{"formula": "α-quartz silicon dioxide", "sg": "P3221", "case": "Re-on-Si substitution (Re_{Si}), μ_tot(q = -1) = 4 μB, μ_tot(q = -2) = 3 μB, q = -1 in a metastable atomic configuration", "xc": "HISS", "remark": "this method missed its lab check", "transition level above valence band (-1/-2) [eV]": 7.10, "transition level below conduction band (-1/-2) [eV]": 1.87}
{"formula": "diamond cubic elemental silicon", "case": "As–vacancy pair (E center) (V_{Si}–As_{Si}), spin-polarized, total moment 0 μB at charge state +1 and 1 μB at charge state 0", "xc": "HSE06", "transition level above valence band (+1/0) [eV]": 0.20, "transition level below conduction band (+1/0) [eV]": 0.94}
{"formula": "substrate-free 1L 2H-MoTe2 with one Ru adatom", "xc": "rev-vdW-DF2", "remark": "the same atoms are lower as another defect; such values missed their lab check", "transition level above valence band (+1/0) [eV]": 0.04, "transition level below conduction band (+1/0) [eV]": 1.07, "transition level relative to the vacuum level (+1/0) [eV]": -5.04, "transition level above valence band (0/-1) [eV]": 0.89, "transition level below conduction band (0/-1) [eV]": 0.22, "transition level relative to the vacuum level (0/-1) [eV]": -4.19}
{"formula": "single F adatom on a freestanding 1T-ZrS2 monolayer", "xc": "r2SCAN+rVV10", "remark": "a shallow level, mostly set by the cell's size; depends on the cell's size; one charge is never the lowest in HSE06 (negative U); such values missed their lab check", "transition level above valence band (0/-1) [eV]": 0.20, "transition level below conduction band (0/-1) [eV]": 1.33, "transition level relative to the vacuum level (0/-1) [eV]": -6.60}
{"formula": "S-site Y in free-standing 2H-WS2 single layer", "xc": "rev-vdW-DF2", "remark": "such values missed their lab check", "transition level above valence band (+1/0) [eV]": 0.31, "transition level below conduction band (+1/0) [eV]": 1.55, "transition level relative to the vacuum level (+1/0) [eV]": -5.62, "transition level above valence band (0/-1) [eV]": 1.46, "transition level below conduction band (0/-1) [eV]": 0.40, "transition level relative to the vacuum level (0/-1) [eV]": -4.47}
{"formula": "zinc-blende InAs", "sg": "F-43m", "case": "Na on In's site", "xc": "r2SCAN+rVV10 with HSE06 band edges", "remark": "spin-orbit coupling matters here, and is left out; may be too deep; only probably shallow; this method missed its lab check", "transition level above valence band (0/-1) [eV]": 0.13, "transition level below conduction band (0/-1) [eV]": 0.29}
{"formula": "substitutional Cl on the Se site in freestanding 1T-SnSe2 monolayer", "xc": "HSE06", "remark": "a shallow level, mostly set by the cell's size; depends on the cell's size; such values missed their lab check", "transition level above valence band (+1/0) [eV]": 1.15, "transition level below conduction band (+1/0) [eV]": 0.37, "transition level relative to the vacuum level (+1/0) [eV]": -5.42}
{"formula": "free-standing single layer of GaS with one S atom missing", "xc": "HSE06", "remark": "such values missed their lab check", "transition level above valence band (0/-1) [eV]": 2.63, "transition level below conduction band (0/-1) [eV]": 0.61, "transition level relative to the vacuum level (0/-1) [eV]": -4.15, "transition level above valence band (-1/-2) [eV]": 3.36, "transition level below conduction band (-1/-2) [eV]": -0.12, "transition level relative to the vacuum level (-1/-2) [eV]": -3.42}
{"formula": "monoclinic As2Se3", "sg": "P21/c", "case": "interstitial C", "xc": "r2SCAN+rVV10 with HSE06 band edges", "remark": "a lower state may be missing", "transition level above valence band (+2/0) [eV]": 0.43, "transition level below conduction band (+2/0) [eV]": 1.57, "transition level above valence band (0/-1) [eV]": 1.12, "transition level below conduction band (0/-1) [eV]": 0.88, "transition level above valence band (-1/-2) [eV]": 1.39, "transition level below conduction band (-1/-2) [eV]": 0.61}
{"formula": "ordered Hf0.5Zr0.5O2", "sg": "Cmmm", "case": "W-on-Hf substitution (W_{Hf})", "xc": "HSE06", "remark": "spin-orbit coupling matters here, and is left out; less sure for a partly filled d or f shell; the host's gap may be too narrow", "transition level above valence band (+2/+1) [eV]": 3.04, "transition level below conduction band (+2/+1) [eV]": 2.28, "transition level above valence band (+1/0) [eV]": 3.64, "transition level below conduction band (+1/0) [eV]": 1.68, "transition level above valence band (0/-1) [eV]": 4.13, "transition level below conduction band (0/-1) [eV]": 1.19}
{"formula": "zinc-blende gallium(III) arsenide", "sg": "F-43m", "case": "Mg interstitial (Mg_{i})", "xc": "HSE06 + a hydrogenic model with r2SCAN's band mass", "remark": "a lower state may be missing; spin-orbit coupling matters here, and is left out; this method missed its lab check", "transition level above valence band (+2/+1) [eV]": 1.33, "transition level below conduction band (+2/+1) [eV]": 0.02, "transition level above valence band (+1/0) [eV]": 1.36, "transition level below conduction band (+1/0) [eV]": 0.00}
{"formula": "Mg on Sn's site in free-standing monolayer 1T-SnS2", "xc": "rev-vdW-DF2", "remark": "one charge is never the lowest in HSE06 (negative U); its spin or shape changed in this method; such values missed their lab check", "transition level above valence band (0/-1) [eV]": 1.41, "transition level below conduction band (0/-1) [eV]": 0.08, "transition level relative to the vacuum level (0/-1) [eV]": -5.54, "transition level above valence band (-1/-2) [eV]": 1.23, "transition level below conduction band (-1/-2) [eV]": 0.25, "transition level relative to the vacuum level (-1/-2) [eV]": -5.71}
{"formula": "monoclinic hafnium dioxide", "case": "Hg-on-Hf substitution (Hg_{Hf}), spin-polarized, total moment 1 μB at charge state +1 and 0 μB at charge state 0", "xc": "DD-r2SCAN", "transition level above valence band (+1/0) [eV]": 1.44, "transition level below conduction band (+1/0) [eV]": 5.14}
{"formula": "monoclinic ZrO2", "sg": "P21/c", "case": "P on O's site, on the 4e site with 3 Zr + 1 O neighbours at a mean 2.21 Å", "xc": "HSE06", "remark": "an unsure finite-size correction; the host's gap may be too narrow; not checked against measurements", "transition level above valence band (+5/+3) [eV]": 2.69, "transition level below conduction band (+5/+3) [eV]": 2.58}
{"formula": "zircon-type ZrSiO4", "case": "Si vacancy (V_{Si}), minimum-energy configuration at every charge state", "xc": "HSEsol", "remark": "a doubtful state; not checked against measurements", "transition level above valence band (-1/-4) [eV]": 3.06, "pressure coefficient of the transition level's height above the valence band (-1/-4) [meV/GPa]": 21, "pressure coefficient of the transition level's depth below the conduction band (-1/-4) [meV/GPa]": 4}
{"formula": "beta-trisilicon tetranitride", "sg": "P63/m", "case": "vacancy–C defect pair (V_{N}–C_{Si}), minimum-energy configuration at every charge state", "xc": "DD-r2SCAN", "remark": "not checked against measurements", "transition level above valence band (+3/+1) [eV]": 1.28, "pressure coefficient of the transition level's height above the valence band (+3/+1) [meV/GPa]": -26, "pressure coefficient of the transition level's depth below the conduction band (+3/+1) [meV/GPa]": 40}